First-principles data

## Sr2ZrSnO6 (P4/m, tetragonal), biaxially strained by -0.5% in the (110) plane
DFT (PBEsol) results
strain along the (110) plane normal: 0.296 %

## PtHgIn (R3m, rhombohedral)
DFT-LDA results
remark: doubtful: it includes the strain energy of another functional's geometry
ΔE relative to the P3m1 ordered structure (67% unlike pairs): -11.14 meV per atom

## ordered Hf0.5Ti0.5O2 (Pmn21, orthorhombic), external pressure of 2 GPa
DFT (PBE) results
a-axis length: 3.121 Å
cell parameter along the b axis: 9.480 Å
lattice constant c: 4.731 Å
density: 6.888 g cm⁻³
average nearest-neighbour interatomic distance: 2.001 Å
experimental value: Hf0.5Ti0.5O2 (Pbcn) at ambient pressure: density = 7.21 g/cm³

## WVSeTe3 (P3m1, trigonal)
rev-vdW-DF2 results
remark: doubtful
density of states within about 0.2 eV of the Fermi energy: 0.283 states/eV per atom
spin polarization around the Fermi energy: -13.15 %

## CoAl2B6 (R-3m, rhombohedral)
MACE-MPA-0 (machine-learned potential) results
remark: not the ground state
frequency of the lowest Γ-point optical mode (negative values denote imaginary frequencies): -76.65 cm^-1

## BiSbSeTe2, free-standing 2D crystal, uniaxial strain of +3.2% in the sheet plane, transverse to the shortest primitive vector
r2SCAN meta-GGA results
hole effective mass (harmonic mean over directions): 0.496 m₀

## Sc6InN7 (C2/m, monoclinic), shear strain of +6.75% between the [010] and [100] directions
rev-vdW-DF2 results
calculated Eg (direct): 0.970 eV

## ordered MoS1.5Se0.5, free-standing 2D crystal
r2SCAN meta-GGA results
a-axis length: 3.216 Å
cell parameter along the b axis: 5.566 Å
average nearest-neighbour interatomic distance: 2.424 Å
distance between the outermost atomic planes: 3.259 Å
minimum first-shell distance around Mo: 2.397 Å
longest Mo bond length in the first coordination shell: 2.532 Å

## orthorhombic perovskite BTO, biaxially strained by +2.4% in the (100) plane
revPBE results
calculated Eg (direct): 3.356 eV
experimental value: unstrained BaTiO3 (tetragonal, P4mm): smallest direct gap = 3.05 eV (single crystal, 298 K, from k^2 extrapolation, optical absorption edge)

## ordered Na1.5Li0.5ZnS2 (Imm2, orthorhombic)
DFT (PBE) results
remark: doubtful
hole effective mass (harmonic mean over directions): 1.177 m₀

## Cd5ZnS6 (R3, rhombohedral), biaxially strained by -2% in the (0001) plane
DFT (PBEsol) results
hole effective mass (harmonic mean over directions): 0.341 m₀
strain energy Es: 6.718 meV per atom
mean in-plane normal stress in the tension-positive convention: -2.111 GPa

## LiInNF (R3m, rhombohedral)
PBE+D3(BJ) results
density: 5.026 g cm⁻³
average nearest-neighbour interatomic distance: 2.105 Å
a-axis length: 3.407 Å
lattice constant c: 15.26 Å
average distance from the Li site to its 3 nearest neighbors: 2.123 Å

## CsAu3O2 (P-3m1, trigonal), biaxially strained by -1.5% in the (10-10) plane
DFT (PBE) results
strain along the (10-10) plane normal: 1.542 %

## HfSSe (P3m1, trigonal), (0001) biaxial strain, ε∥ = +1.5%, ε⊥ = 0
vdW-DF results
strain energy Es: 4.957 meV per atom
mean in-plane normal stress in the tension-positive convention: 2.029 GPa

## ordered Sn0.5Si0.5O2 (Cmmm, orthorhombic), biaxially strained by -3% in the (001) plane
DFT (PBEsol) results
longest Si bond length in the first coordination shell: 1.876 Å
strain along the (001) plane normal: 2.253 %

## Zr2I3Br3 (Pm)
PBE+D3(BJ) results
a-axis length: 6.829 Å
cell parameter along the b axis: 6.340 Å
lattice constant c: 7.077 Å
density: 4.925 g cm⁻³
average nearest-neighbour interatomic distance: 2.772 Å
β angle of the conventional unit cell: 117.9 °